Calculations on Au₄BrCl₃ (space group Pmm2) with r²SCAN+D4 yield an atomic volume of 26.0 Å^3/atom.
With r2SCAN, we obtain for zirconium ruthenium tin telluride (Zr₃Ru₄SnTe₂) (space group P3m1) an atomic volume of 19.2 Å^3/atom.
Calculations on fluorite-type BaBr2 (space group Fm-3m) with HSE06 yield a computed direct gap Eg^dir of 5.90 eV.
Calculations on Li3Mn2SnAs (space group P4mm) with HSE06 yield an atomic volume of 18.2 Å^3/atom.